Calculated properties

| crystal | symmetry | system | method | result |
|---|---|---|---|---|
| beta-Ga2O3 | C2/m | Fe on Ga's site next to interstitial H, charge +1, at a 6-fold site of Ga, Cs symmetry | HSE06 at r2SCAN's lattice | length of the defect's H-O bond 1.051 Å; d(H···O) from the defect H to the closest acceptor it faces 1.417 Å |
| HfZrO4 | Pc | Ga on Hf's site next to interstitial H, polar orthorhombic phase, Hf and Zr in alternate (001) planes, charge 0, C1 symmetry | PBEsol at r2SCAN's lattice | length of the defect's H-O bond 0.999 Å; d(H···O) from the defect H to the closest acceptor it faces 1.788 Å |
| monoclinic HfO2 | P21/c | S on O's site next to interstitial H, charge +3, at a 3-fold site of O, C1 symmetry | PBEsol at r2SCAN's lattice | length of the defect's H-O bond 0.998 Å; d(H···O) from the defect H to the closest acceptor it faces 1.83 Å; length of the defect's S-O bond 1.704 Å |
| alpha-quartz SiO2 | P3221 | F-H pair (F_i–H_i), q = 0, point group C1 | HSE06 at r2SCAN's lattice | H-O bond distance at the defect in the 72-site cell with one k-point 0.968 Å; d(H···O) to the closest acceptor faced by the defect H (72-site supercell, 1 k-point) 2.082 Å; F-Si bond distance at the defect in the 72-site cell with one k-point 1.614 Å |
| alpha-Al2O3 | - | Y-H pair (Y_Al–H_i), q = +1, point group C1 | PBEsol at r2SCAN's lattice | length of the defect's H-O bond 1.016 Å; d(H···O) from the defect H to the closest acceptor it faces 1.662 Å |
| m-ZrO2 | - | F-H pair (F_i–H_i), q = +1, point group C1 | r2SCAN | length of the defect's H-O bond 0.971 Å; d(H···O) from the defect H to the closest acceptor it faces 1.864 Å; shortest F–O bond length at the defect 2.157 Å; total spin moment m_spin 1 Bohr magnetons |
| HfSiO4 | I41/amd | Ti-H pair (Ti_Hf–H_i), q = +1, point group C1 | RPBE at r2SCAN's lattice | length of the defect's H-O bond 0.996 Å; d(H···O) from the defect H to the closest acceptor it faces 1.954 Å |
| bixbyite In2O3 | Ia-3 | Ga on In's site next to interstitial H, charge +1, C1 symmetry | RPBE at r2SCAN's lattice | length of the defect's H-O bond 0.992 Å; d(H···O) from the defect H to the closest acceptor it faces 1.752 Å |